First-principles data

Sc on Hf's site next to Ti on Hf's site in HfO2 (Pca21) was studied in HSE06, where its binding energy (positive if they attract) (Sc_Hf(0) + Ti_Hf(0) → Sc_Hf–Ti_Hf(0)) equals 0.11 eV, its binding energy (positive if they attract) (Sc_Hf(-1) + Ti_Hf(0) → Sc_Hf–Ti_Hf(-1)) equals 0.10 eV, its binding energy (positive if they attract) (Sc_Hf(-1) + Ti_Hf(-1) → Sc_Hf–Ti_Hf(-2)) equals -0.12 eV and its binding energy (positive if they attract) (Sc_Hf(-1) + Ti_Hf(-2) → Sc_Hf–Ti_Hf(-3)) equals -0.34 eV.
Within r²SCAN, a (101) slab of ZnCoPdO₄ (zinc cobalt palladium oxide) (#74) (a half layer of Co termination above Zn) is found to have a surface energy of 1.3 J/m2.
The zinc vacancy in wurtzite ZnSe (#186) (under the most favorable growth conditions for the defect) was studied in r2SCAN with HSE06 band edges (remark: further charges may be stable), where its formation energy with Fermi level in mid gap equals 0.92 eV.
Within HSE06, a substitutional silicon impurity at the gallium site in luzonite-type In₀.₇₅Ga₀.₂₅As (#215) is found to have a transition level above valence band (+1/0) of 0.58 eV and a transition level below conduction band (+1/0) of 0.00 eV.
Within r²SCAN, a (0001) slab of intermetallic BaPd₃Cu₂ (#191) (BaCu₂ termination above 3 Pd and, on the other side, 3 Pd termination above BaCu₂) is found to have a mean surface energy of 1.52 J/m² and a mean tensile surface stress averaged over directions of 0.9 N/m.
Within HSE06, K on Sn's site next to Y on Sn's site in α-SnO (P4/nmm) is found to have a binding energy (positive if they attract) (K_Sn(-1) + Y_Sn(+1) → K_Sn–Y_Sn(0)) of 0.26 eV.
Within r²SCAN, a (010) slab of wurtzite-stannite Cu₂HgGeS₄ (2 S termination above 2 Cu) is found to have a tensile surface stress averaged over directions of 0.0 N/m.
Within r2SCAN+rVV10, Mn₂RhS₆ (manganese rhodium sulfide) (#12) is found to have a nearest neighbours (Mn–S) of 2.31 Å and a nearest neighbours (Rh–S) of 2.36 Å.